{"compound": "InF3", "space_group": "Pm-3m", "system": "-3.6% biaxial strain in the (001) plane, other dimensions held", "method": "HSE06@PBE", "theoretical band gap [eV]": 6.38, "observed": "unstrained InF3 (R-3c): band gap = 8.2 eV"}
{"compound": "CsI3Pb", "space_group": "#38", "method": "rSCAN", "theoretical band gap [eV]": 1.69}
{"compound": "O5TaV", "space_group": "#107", "system": "20 GPa", "method": "GGA-PBEsol", "theoretical band gap [eV]": 0.57}
{"compound": "AlO3Sc", "space_group": "#160", "method": "GGA-PBE", "theoretical band gap [eV]": 4.11}
{"compound": "Ge2Pt", "space_group": "#139", "method": "AM05", "theoretical band gap [eV]": 0.00, "observed": "Ge2Pt (Pnnm): band gap = 0 eV (metallic, no gap)"}
{"compound": "ordered InP0.5As0.5", "space_group": "#6", "system": "Pm ordered phase, 56% dissimilar pairs", "method": "HSEsol", "theoretical band gap [eV]": 0.84}
{"compound": "Fe3SO6", "space_group": "R3", "system": "at 15 GPa", "method": "rSCAN", "theoretical band gap [eV]": 0.00}
{"compound": "TlGaSeTe", "system": "sheet", "method": "rSCAN", "theoretical band gap [eV]": 0.00}
{"compound": "CdO2Sn", "space_group": "#99", "method": "HSE06@PBE", "remark": "doubtful: the step to a band edge, which was taken from another method's bands, may not hold here", "theoretical band gap [eV]": 1.19}
{"compound": "ordered In0.75Al0.25N", "space_group": "#6", "system": "+3% (001) biaxial strain, out-of-plane dimension fixed", "method": "HSE06@PBE", "theoretical band gap [eV]": 1.10}
{"compound": "NiSi2Ta", "space_group": "#123", "method": "GGA-PBE", "theoretical band gap [eV]": 0.00}
{"compound": "GeN4SnZn2", "space_group": "#7", "system": "5 GPa", "method": "GGA-PBEsol", "theoretical band gap [eV]": 0.86}
{"compound": "ordered Ge0.4Si0.6", "space_group": "#166", "method": "HSE03", "theoretical band gap [eV]": 0.95}
{"compound": "InGaAlN3", "space_group": "P21", "method": "HSE06", "theoretical band gap [eV]": 2.92}
{"compound": "greenockite (CdS)", "system": "+2.4% uniaxial deformation along [0001], cell otherwise fixed", "method": "HSE06@PBE", "theoretical band gap [eV]": 2.02, "observed": "unstrained CdS (P63mc): band gap = 2.4 eV (295 K)"}
{"compound": "InSbSeTe2", "space_group": "#12", "method": "LDA", "theoretical band gap [eV]": 0.00}